Computed values

Compound	Symmetry	Functional	Result
CsKSc2Te4	C2/m	r2SCAN	hole mass (harmonic mean over directions) 0.374 m_e; energy of mixing from CsScTe2 and KScTe2 in the P63/mmc structure 12.07 meV/atom
Mg2ZrTiO6	P21/c	PBEsol	hole mass (harmonic mean over directions) 0.771 m_e; shear modulus (Hill average) 94.24 GPa; Young's modulus (Hill average) 240.7 GPa; highest zone-centre vibration of the computed cell 759.3 cm⁻¹; Poisson's ratio (Hill average) 0.277; longitudinal speed of sound in a polycrystal 8.287 km/s